DFT results

Calculations on Cs8K8Pb15PdCl48 (#1) with r2SCAN+rVV10 yield a formation energy from the elements of -1.8 eV/atom.
With r2SCAN, we obtain for MgRh2Te4 (C2/m) a formation energy from the elements of -0.4 eV/atom.
Calculations on LuYIr8B8 (P-4m2) with r2SCAN yield a formation energy from the elements of -0.5 eV/atom.
Calculations on CsBC2F8 (#11) with r2SCAN yield a formation energy from the elements of -2.2 eV/atom.
With r2SCAN, we obtain for Y2Sc3Rh2 (C2/c) a formation energy from the elements of -0.6 eV/atom.
Calculations on NaScGe2O6 pyroxene with r2SCAN+rVV10 yield a formation energy from the elements of -2.5 eV/atom.
Calculations on Rh6CuIn5 (Cmmm) with r2SCAN yield a formation energy from the elements of -0.4 eV/atom.
With r2SCAN, we obtain for Li2Pd3Cu3 (#47) a formation energy from the elements of -0.2 eV/atom.
With r2SCAN+rVV10, we obtain for Cd2Sn2As3N (#5) a formation energy from the elements of -0.1 eV/atom.
With r2SCAN, we obtain for Rb2O2 (#71) a formation energy from the elements of -1.1 eV/atom. As measured, it has a formation enthalpy of -472 kJ/mol (298 K).
Calculations on VFe2B4 (#71) with r2SCAN yield a formation energy from the elements of -0.5 eV/atom.
With r2SCAN, we obtain for Ca4Ta6O19 (I23) a formation energy from the elements of -3.2 eV/atom.
With r2SCAN+rVV10, we obtain for NpH3CPO5 (#2) a formation energy from the elements of -1.8 eV/atom.
Calculations on Zr8Ti8Sb8O (Cm) (no spin) with r2SCAN yield a formation energy from the elements of -0.9 eV/atom.
Calculations on LiPd6Ge (Fm-3m) with r2SCAN yield a formation energy from the elements of -0.3 eV/atom.
With r2SCAN, we obtain for HeLu2Hf2O7 (#227) a formation energy from the elements of -3.3 eV/atom.
Calculations on Ag8Al7NbO16 (#164) with r2SCAN yield a formation energy from the elements of -2.1 eV/atom.
Calculations on chalcopyrite AgAlTe2 with r2SCAN+rVV10 yield a formation energy from the elements of -0.4 eV/atom.
Calculations on Ca3PbS4 (#166) with optB86b-vdW yield a formation energy from the elements of -1.9 eV/atom.
With r2SCAN+rVV10, we obtain for Ca3Au2Bi2 (#65) a formation energy from the elements of -0.9 eV/atom.
Calculations on NbBr2 (#12) with r2SCAN+rVV10 yield a formation energy from the elements of -1.0 eV/atom.
With r2SCAN+U, we obtain for MnP3O9 (#9) a formation energy from the elements of -2.3 eV/atom.
Calculations on PrPd5Al2 (#139) with r2SCAN yield a formation energy from the elements of -0.9 eV/atom.
With PBEsol, we obtain for ScAuGe (#186) a formation energy from the elements of -0.8 eV/atom.